{"formula": "GeSi2", "sg": "P3m1", "case": "Al substituting for Si (next to 4 Si), 1 in 16", "xc": "GGA-PBEsol", "remark": "doubtful", "net magnetic moment of the simulation cell (spin only) [Bohr magnetons]": 0.145, "maximum atom-resolved spin moment [Bohr magnetons]": 0.008}
{"formula": "NiFe2", "sg": "I4/mmm", "case": "(110) slab, 8.6 Å thick", "xc": "GGA-PBEsol", "density of states within about 0.2 eV of the Fermi energy [states/eV per atom]": 1.016, "spin polarization near the Fermi level [%]": -43.09, "maximum atom-resolved spin moment [Bohr magnetons]": 2.835}
{"formula": "MgCuAs", "sg": "P4/nmm", "xc": "LDA", "density of states within about 0.4 eV of the Fermi energy [states/eV per atom]": 0.098}
{"formula": "GaAu", "sg": "Pnma", "case": "Ga-site Si, dopant: Si, 12.5%", "xc": "WC", "remark": "doubtful: the k-mesh, or the interpolation on it, may be too coarse", "density of states within about 0.4 eV of the Fermi energy [states/eV per atom]": 0.262}